Computed values

| formula | symmetry | system | method | remark | result |
|---|---|---|---|---|---|
| Fe5Co2Ni | I4/mmm | ε_biax = -2% in the (001) plane | r2SCAN meta-GGA | doubtful | E(ε) − E(0) 7.944 meV/atom |
| LaPtGaN | P4/nmm | -1.2% [100] uniaxial strain | PET-OMat-S (machine-learned potential) | - | E(ε) − E(0) 0.601 meV/atom; uniaxial tensile stress (negative in compression) -0.923 GPa |